{"compound": "Re (rhenium)", "space_group": "P63/mmc", "system": "Ti_Re at the (0001) I2 stacking fault", "method": "PBEsol on r2SCAN geometries", "remark": "not checked against measurements", "segregation energy (on the site nearest the fault plane, negative if bound) [eV]": -0.454}
{"compound": "monoclinic zirconia", "system": "C_O-Nb_Zr complex, charge -2, spin 1/2, on the O site with 4 Zr at a mean 2.21 Å, about C1 symmetry, nucleus: O with 3 Zr at 2.14 to 2.25 Å and 1 Nb at 2.20 Å, 2.2 Å from the atom with the most spin", "method": "PBEsol on HSE06 geometries", "isotropic ¹⁷O hyperfine coupling a [MHz]": -1.07, "axial ¹⁷O hyperfine coupling b (A∥ = a + 2b) [MHz]": -3.87, "quadrupole coupling eQVzz/h of ¹⁷O [MHz]": -1.17, "net spin on the atom (in its Voronoi cell) [electrons]": 0.036}
{"compound": "orthorhombic Pca2_1 HfO2 with La and Y on 3.12% and 3.12% of the cation sites and compensating V_O on 1.56% of the O sites", "system": "zero stress, single Hf30LaYO63 SQS, single domain, axis 1 ∥ long axis, axis 3 ∥ P (fluorite reference)", "method": "r2SCAN+rVV10", "remark": "not checked against measurements", "piezoelectric constant e33 [C/m²]": -1.49, "piezoelectric constant e31 [C/m²]": -1.44, "piezoelectric constant e32 [C/m²]": -1.58, "piezoelectric constant e15 [C/m²]": -0.22, "piezoelectric constant e24 [C/m²]": 0.57}
{"compound": "prereaction complex for the ligand exchange RuF5(g) + GeH4(g) → RuHF4(g) + GeH3F(g)", "system": "S = 3/2", "method": "ωB97X-D3(BJ)", "entropy at 298 K and 1 bar relative to the separated reactants [J/(mol K)]": -132.8, "Ru-Ge distance (additional bond between the two reactants) [Å]": 3.07, "Ru-Ge Mayer bond order (additional bond between the two reactants)": 0.23, "total Hirshfeld charge on the first reactant's atoms [e]": -0.25, "net spin population on the first reactant's atoms": 3.01}
{"compound": "SiO2/Si(001) interface at a compressive biaxial strain of 1.5%", "system": "Si atom (bonded to 4 Si at 2.35 to 2.56 Å; 3.5 Å from the defect's centre; 7.6 Å into the Si from the interface) at a Si vacancy (charge 0; 7.7 Å into the Si from the interface) in a stack", "method": "PBEsol ΔSCF on HSE06 geometries", "remark": "atoms' shifts narrowly missed their lab check; one small model of the interface; the frozen core made Si's shifts 12% too large in test molecules", "core-level Si 2p binding-energy shift (relative to the mean line inside the Si without the defect) [eV]": 0.14, "initial-state part of the Si 2p shift (relative to the mean line inside the Si without the defect) [eV]": 0.32, "final-state (screening) part of the Si 2p shift (relative to the mean line inside the Si without the defect) [eV]": -0.18}
{"compound": "α-cristobalite-type SiO2(101) with 4.9 CH3/nm² attached to surface silicon atoms", "system": "O atom (in O4Ru; bonded to Ru, and to C of the surface) of reacted RuO4 (turned into CH3O4Ru (with CH3 from the slab, on Si)), adsorbed at an areal density of 0.61/nm²", "method": "r2SCAN on r2SCAN+rVV10 geometries", "remark": "other products may be lower; less sure, as electrons probably drifted into a level that the hole pulls down", "Bader charge of O (with the core hole, counting its charge) [e]": -0.58, "adsorbate's gain of Bader electrons with the core hole (which overstates the charge transfer)": 0.34}
{"compound": "SiH2CH3 adsorbed on the PF3-precovered (4.3 nm⁻²), Co/Si-terminated CoSi(100) surface", "system": "surface cell area 1.17 nm²", "method": "RPBE//rev-vdW-DF2", "remark": "the same calculation in rev-vdW-DF2 missed its lab check on clean surfaces", "formation energy (against CH4(g), SiH4(g) and H2(g)) [eV]": 0.56, "change in adsorption energy from the clean surface (positive if weaker) [eV]": 0.81}
{"compound": "low-density amorphous InGaZnO4 (5.24 g/cm³)", "system": "Ga atom (neighbours O at 1.81, 1.83, 1.85 and 1.88 Å; nearest metal Ga at 3.15 Å; 4.76 Å from the defect) at an O vacancy holding one H (charge 0; as H on metal; the missing O was bonded to 2 Ga and 1 Zn; nearest metals Zn at 1.6 Å, Ga at 1.9 Å, Ga at 2.7 Å, Zn at 2.8 Å and Zn at 3.6 Å)", "method": "DFT (r2SCAN)", "remark": "a learned potential made the glass; this form is never the stable one in HSE06", "net s spin on the atom (in its PAW sphere) [electrons]": 0.003, "net p spin on the atom (in its PAW sphere) [electrons]": 0.003, "net d spin on the atom (in its PAW sphere) [electrons]": 0.002}